First-principles data

formula & symmetry & case & functional & remark & result \\
\hline
Ag$_{2}$TaAsO$_{6}$ & R-3, No. 148 & - & MACE-MPA-0 (machine-learned potential) & - & lowest zone-centre optic mode frequency (negative when imaginary) 73.04 cm-1 \\
Ta2AsP & Imm2 & -3% biaxial strain in the (001) plane & GGA-PBE & - & theoretical E$_{gap}$ 0.00 eV \\
ordered PdGe$_{0.5}$Si$_{0.5}$ & Pmn2$_{1}$, No. 31 & -1% biaxial strain parallel to (010) & GGA-PBEsol & - & N(E) within ~0.2 eV of E$_{F}$ 0.240 states/eV per atom; E$_{strained}$ − E$_{unstrained}$ 1.982 meV atom⁻¹; mean in-plane normal stress in the tension-positive convention -2.092 GPa \\
Mn-Ni-Hg-Al compound Mn$_{2}$NiHgAl$_{4}$ & Pmmm, No. 47 & - & PET-OMat-S (machine-learned potential) & - & Voigt–Reuss–Hill shear modulus 47.09 GPa; Hill-averaged Young's modulus 124.6 GPa; ν$_{H}$ 0.323; polycrystalline longitudinal elastic wave velocity v$_{l}$ 5.104 km s⁻¹; transverse elastic wave velocity in the polycrystal 2.611 km s⁻¹; Debye temperature from elastic constants 358.4 K \\
Li$_{8}$S$_{3}$O & Pm-3m, No. 221 & - & r²SCAN & - & electron effective mass 0.46 m_0 \\
AuScO2 & P63/mmc & -1.5% biaxial strain in the (0001) plane & GLLB-SC & - & hole effective mass (harmonic mean over directions) 0.684 m_0 \\
magnesium cadmium zinc oxide (MgCd$_{4}$Zn$_{3}$O$_{8}$) & Pm, No. 6 & - & revTPSS & doubtful: the gap is so narrow that the bands may be inverted & electron effective mass 0.07 m_0 \\
TaVC2 & P4/mmm & - & GGA-PBEsol & - & ΔE$_{f}$ -0.54 eV per atom \\
ordered Ge$_{0.5}$Si$_{0.5}$O$_{2}$ & Cmmm, No. 65 & in the SnSiO$_{4}$ lattice & RPBE+U & - & electron effective mass 0.18 m_0 \\
lead cadmium tin telluride (Pb$_{2}$CdSn$_{3}$Te$_{6}$) & P4/mmm, No. 123 & uniaxial strain ε = +1% along [110] & GGA-PBE & - & volume per atom 33.7 Å³ per atom \\
Ni-Al-In compound NiAl$_{2}$In & P2/m, No. 10 & -2.4% biaxial strain parallel to (001) & GGA-PBE & - & volume per atom 16.5 Å³ per atom \\
WNb$_{3}$S$_{7}$Se & P3m1, No. 156 & 6 GPa & PBE+D3(BJ) & doubtful & N(E) within ~0.4 eV of E$_{F}$ 0.530 states/eV per atom \\
manganese palladium cadmium antimonide (Mn$_{2}$PdCdSb$_{2}$) & R3m, No. 160 & - & GGA-PBEsol & not the ground state & magnetization M 1.51 μB per atom \\
cadmium aluminum hafnium oxide (CdAl$_{2}$HfO$_{6}$) & P-3m1, No. 164 & (0001) plane strained biaxially by +3%, remaining dimensions unchanged & GGA-PBE & - & theoretical E$_{gap}$ 1.73 eV \\
GeBi$_{2}$Sb$_{2}$Se$_{7}$ & P3m1, No. 156 & - & LDA & doubtful: it includes the strain energy of another functional's geometry & ΔE$_{f}$ -0.28 eV per atom \\
Pt-Zn-Sn compound Pt$_{6}$ZnSn & P4/mmm, No. 123 & - & PET-OMat-S (machine-learned potential) & - & ΔE$_{f}$ -0.36 eV per atom \\